| compound | symmetry | case | method | remark | result |
|---|---|---|---|---|---|
| 4H-SiC | - | B_{Si}-C_{i} pair | HSE06 | shallow levels aren't counted | highest stable charge state q_max 1 e; lowest stable charge state q_min -1 e |
| α-Al2O3 | R-3c, no. 167 | Ca_{Al}-La_{Al} pair | HSE06 | shallow levels aren't counted | highest stable charge state q_max 2 e; lowest stable charge state q_min -1 e |
| diamond cubic Si | Fd-3m | Ge on Si's site next to Te on Si's site | HSE06 | shallow levels aren't counted | highest stable charge state q_max 2 e; lowest stable charge state q_min 0 e |
| bixbyite In2O3 | Ia-3 | Mg on In's site next to Ti on In's site | HSE06 | the host may rearrange around Mg_In–Ti_In(+2); shallow levels aren't counted | highest stable charge state q_max 2 e |
| HfSiO4 | I41/amd, no. 141 | B_{Si}-Ti_{Hf} pair | HSE06 | the host may rearrange around B_Si–Ti_Hf(+2); shallow levels aren't counted | highest stable charge state q_max 2 e |
| CaF2 | Fm-3m, no. 225 | point defect O_{F} | HSE06 | the host may rearrange around O_F(+2); shallow levels aren't counted | highest stable charge state q_max 2 e |
| Cu2O | Pn-3m, no. 224 | Mg_{Cu}-Mg_{Cu} pair | HSE06 | shallow levels aren't counted | highest stable charge state q_max 2 e |
| beta-Si3N4 | - | point defect B_{Si} | HSE06 | shallow levels aren't counted | highest stable charge state q_max 0 e; lowest stable charge state q_min -1 e |